[r2SCAN+rVV10] Pb3F10 [No. 12]: share of Pb s in the valence edge = 39 %
[r²SCAN] PbZrF6 [No. 67]: share of Pb s in the valence edge = 32 %
[r²SCAN] LiPbGaF6 [P-31c]: share of Pb s in the valence edge = 33 %
[r2SCAN+rVV10] Na3PbCl6 [P21/c]: share of Pb s in the valence edge = 27 %
[r2SCAN+rVV10] Rb2PbCl6 [Fm-3m]: share of Pb s in the valence edge = 0.0 %
[r²SCAN] PbHfF6 [No. 225]: share of Pb s in the valence edge = 38 %
[r2SCAN+rVV10] PbMnCl6 [R-3m]: share of Pb s in the valence edge = 3 %
[GGA-PBE] PbGeF6 [No. 166]: share of Pb s in the valence edge = 6 %
[r2SCAN+rVV10] tetragonal CsPb2Br5: share of Pb s in the valence edge = 12 %